Calculated properties

[optB88-vdW] tetragonal CoPtNi2 intermetallic (space group I4/mmm), (100) face, t_film = 7.2 Å: vacuum work function = 5.0 eV
[HSE06] Zr4AuAg (space group P4/mmm), (110) surface, 9.2 Å film: calculated bandgap = 0.0 eV